## Ti6NiBi2 [P-62m]
BEEF-vdW results
density of states within about 0.2 eV of the Fermi energy: 0.995 states/eV per atom

## In3GaBSb5 [R3m]
v2-sregTM results
density of states within about 0.2 eV of the Fermi energy: 0.073 states/eV per atom

## Ti4Ru5Al [P4/mmm], +2.4% uniaxial strain along [100]
OFR2 results
density of states within about 0.2 eV of the Fermi energy: 0.248 states/eV per atom

## Ni4Mn3Fe [I4/mmm]
r²SCAN results
remark: doubtful: it relaxed to a cell whose proportions differ from the given one's by over 8%
density of states within about 0.2 eV of the Fermi energy: 0.623 states/eV per atom
electron spin polarization in an energy window around EF: -51.45 %
highest spin magnetic moment among all atomic sites: 3.855 Bohr magnetons

## NiFe3O6 [Cmmm], -3% uniaxial strain along [001]
HSE results
density of states within about 0.2 eV of the Fermi energy: 0.096 states/eV per atom
electron spin polarization in an energy window around EF: -63.26 %
highest spin magnetic moment among all atomic sites: 4.093 Bohr magnetons
E_strained − E_unstrained: 9.141 meV per atom
uniaxial tensile stress (negative in compression): -9.444 GPa

## V3Ru2 [P4/mmm]
MVS results
density of states within about 0.2 eV of the Fermi energy: 1.111 states/eV per atom

## Ba2Pt2Pd2P3 [I-4m2], on the lattice of Ca2Pt2Pd2P3
HSE12s results
density of states within about 0.2 eV of the Fermi energy: 0.284 states/eV per atom

## Ru2Co3Ag3 [Pmm2]
GGA-PBEsol results
density of states within about 0.2 eV of the Fermi energy: 0.928 states/eV per atom
electron spin polarization in an energy window around EF: -23.42 %
highest spin magnetic moment among all atomic sites: 1.801 Bohr magnetons

## Ti3Mo2Al [P4/mmm]
GGA-PBEsol results
density of states within about 0.2 eV of the Fermi energy: 1.014 states/eV per atom

## NiAs-type AlAs, -2% biaxial strain in the (0001) plane
r²SCAN results
density of states within about 0.2 eV of the Fermi energy: 0.192 states/eV per atom
Fermi velocity averaged over the Fermi surface: 6.149 10⁵ m/s
mean biaxial stress (tension positive): -3.442 GPa

## Fe2Pd4SeS3 [Cm]
GGA-PBEsol results
density of states within about 0.2 eV of the Fermi energy: 0.497 states/eV per atom

## UIr2Ge2 [I4/mmm], +2% biaxial strain in the (001) plane
GGA-PBEsol results
remark: not the ground state
density of states within about 0.2 eV of the Fermi energy: 1.890 states/eV per atom
electron spin polarization in an energy window around EF: 72.65 %
highest spin magnetic moment among all atomic sites: 2.031 Bohr magnetons
E_strained − E_unstrained: 12.59 meV per atom
mean biaxial stress (tension positive): 5.666 GPa

## Ca2HfBiO6 [C2/m]
r²SCAN results
density of states within about 0.2 eV of the Fermi energy: 0.288 states/eV per atom

## CrTi2NbN4 [R3m]
GGA-PBEsol results
density of states within about 0.2 eV of the Fermi energy: 0.408 states/eV per atom
electron spin polarization in an energy window around EF: -7.70 %
highest spin magnetic moment among all atomic sites: 2.092 Bohr magnetons

## CoNiGeSi [Pm], +1% biaxial strain in the (001) plane
LAK results
density of states within about 0.2 eV of the Fermi energy: 0.286 states/eV per atom

## PdAg2Se [Cmcm], on the lattice of PdAg2S
optPBE-vdW results
density of states within about 0.2 eV of the Fermi energy: 0.145 states/eV per atom